a (11$\bar{2}$0)-oriented HgZnSSe surface (space group R3m) (d$_{slab}$ = 12.2 Å) was studied in DFT-r2SCAN, where its ionization potential equals 5.89 eV.
Within DFT (LDA), a sheet of Mg$_{2}$ZnCl$_{6}$ (space group C2/m) (1 monolayer) is found to have an electron effective mass m* of 0.48 mₑ.